DFT (r2SCAN) gives CrRh<sub>5</sub>Ga<sub>4</sub> (space group Pmmm, no. 47) a first-neighbor distance r(Rh–Ga) of 2.51 Å and a first-neighbor distance r(Cr–Rh) of 2.68 Å.

r2SCAN+U predicts that In<sub>3</sub>NpF<sub>7</sub> (space group Cm, no. 8) has a first-neighbor distance r(Np–F) of 2.16 Å and a first-neighbor distance r(In–F) of 2.31 Å.

DFT (r2SCAN) predicts that CrNi<sub>12</sub>Zn<sub>3</sub> (space group P4/mmm, no. 123) has a first-neighbor distance r(Cr–Ni) of 2.48 Å, a closest Ni–Ni contact distance of 2.48 Å and a first-neighbor distance r(Ni–Zn) of 2.49 Å.

DFT (r2SCAN) gives Ca<sub>3</sub>Ce<sub>2</sub>ZrP<sub>6</sub> (space group C2/m, no. 12) a first-neighbor distance r(Zr–P) of 2.71 Å, a first-neighbor distance r(Ce–P) of 2.82 Å and a first-neighbor distance r(Ca–P) of 2.92 Å.

r2SCAN+rVV10 gives Na<sub>3</sub>Sc<sub>2</sub>SbTe<sub>6</sub> (space group C2/m, no. 12) a first-neighbor distance r(Sc–Te) of 2.95 Å, a first-neighbor distance r(Sb–Te) of 3.03 Å and a first-neighbor distance r(Na–Te) of 3.16 Å.

DFT (r2SCAN) gives NiGe<sub>3</sub>P<sub>4</sub> (space group I-42m, no. 121) a first-neighbor distance r(Ni–P) of 2.14 Å and a first-neighbor distance r(Ge–P) of 2.35 Å.

DFT (r2SCAN) predicts that Cu<sub>4</sub>Au<sub>5</sub>Ga<sub>2</sub> (space group C2/m, no. 12) has a first-neighbor distance r(Au–Ga) of 2.62 Å, a first-neighbor distance r(Cu–Au) of 2.63 Å and a first-neighbor distance r(Cu–Ga) of 2.65 Å.

r2SCAN+rVV10 gives C<sub>10</sub>H<sub>10</sub>N<sub>2</sub>O<sub>6</sub> (space group P2<sub>1</sub>/c, no. 14) a first-neighbor distance r(H–O) of 1.01 Å, a first-neighbor distance r(H–N) of 1.03 Å, a first-neighbor distance r(C–H) of 1.08 Å and a first-neighbor distance r(C–O) of 1.23 Å.

DFT (r2SCAN) predicts that SrGaPaO<sub>5</sub> (space group C2/c, no. 15) has a first-neighbor distance r(Ga–O) of 1.85 Å, a first-neighbor distance r(Pa–O) of 2.14 Å and a first-neighbor distance r(Sr–O) of 2.44 Å.

r2SCAN+U gives Cd<sub>2</sub>MnSbO<sub>6</sub> (space group C2/m, no. 12) a first-neighbor distance r(Mn–O) of 1.93 Å, a first-neighbor distance r(Sb–O) of 1.96 Å and a first-neighbor distance r(Cd–O) of 2.15 Å.

DFT (r2SCAN) gives Pt3CuAg2 (space group P-3m1) a first-neighbor distance r(Pt–Cu) of 2.62 Å, a closest Ag–Ag contact distance of 2.77 Å and a closest Pt–Pt contact distance of 2.77 Å.

DFT (r2SCAN) predicts that Nb<sub>2</sub>BS MAX phase has a first-neighbor distance r(Nb–B) of 2.26 Å and a first-neighbor distance r(Nb–S) of 2.61 Å.

DFT (r2SCAN) predicts that TaVS (space group P2<sub>1</sub>/c, no. 14) has a first-neighbor distance r(V–S) of 2.32 Å and a first-neighbor distance r(Ta–S) of 2.45 Å.

DFT (r2SCAN) predicts that Ba<sub>2</sub>Au<sub>3</sub>Sn<sub>4</sub>Ge (space group P-4m2, no. 115) has a first-neighbor distance r(Au–Sn) of 2.73 Å, a first-neighbor distance r(Sn–Ge) of 2.81 Å and a first-neighbor distance r(Ba–Au) of 3.65 Å.

r2SCAN+rVV10 predicts that Pa6BCl15 (space group Im-3m) has a first-neighbor distance r(Pa–B) of 2.58 Å and a first-neighbor distance r(Pa–Cl) of 2.72 Å.

r2SCAN+rVV10 predicts that K<sub>5</sub>AuPoO<sub>2</sub> (space group P4/mmm, no. 123) has a first-neighbor distance r(Au–O) of 2.00 Å, a first-neighbor distance r(K–O) of 2.61 Å and a first-neighbor distance r(K–Po) of 3.64 Å.

DFT (r2SCAN) predicts that ScCu<sub>6</sub>Zn<sub>6</sub> (space group Immm, no. 71) has a closest Cu–Cu contact distance of 2.43 Å, a first-neighbor distance r(Cu–Zn) of 2.47 Å and a first-neighbor distance r(Sc–Zn) of 2.89 Å.

DFT (r2SCAN) predicts that BaMgCdF6 (space group Imma) has a first-neighbor distance r(Mg–F) of 1.95 Å, a first-neighbor distance r(Cd–F) of 2.22 Å and a first-neighbor distance r(Ba–F) of 2.66 Å.

DFT (r2SCAN) predicts that RbTbMo<sub>2</sub>O<sub>8</sub> (space group P-3m1, no. 164) has a first-neighbor distance r(Mo–O) of 1.72 Å, a first-neighbor distance r(Tb–O) of 2.26 Å and a first-neighbor distance r(Rb–O) of 3.03 Å.

DFT (r2SCAN) gives V<sub>3</sub>Mo<sub>2</sub> (space group R-3m, no. 166) a first-neighbor distance r(V–Mo) of 2.59 Å.

DFT (r2SCAN) gives NbMnRh2 (space group P4/mmm) a first-neighbor distance r(Mn–Rh) of 2.71 Å and a first-neighbor distance r(Nb–Rh) of 2.71 Å.

DFT (r2SCAN) gives Sr<sub>2</sub>Ni<sub>3</sub>CuP<sub>4</sub> (space group P-4m2, no. 115) a first-neighbor distance r(Ni–P) of 2.29 Å, a first-neighbor distance r(Cu–P) of 2.39 Å and a first-neighbor distance r(Sr–P) of 3.10 Å.

r2SCAN+rVV10 gives NbTeSe<sub>2</sub> (space group P2/m, no. 10) a first-neighbor distance r(Nb–Se) of 2.59 Å and a closest Te–Te contact distance of 2.72 Å.

DFT (r2SCAN) predicts that LiTaFeGe (space group F-43m, no. 216) has a first-neighbor distance r(Li–Ge) of 2.54 Å, a first-neighbor distance r(Li–Ta) of 2.54 Å and a first-neighbor distance r(Ta–Fe) of 2.54 Å.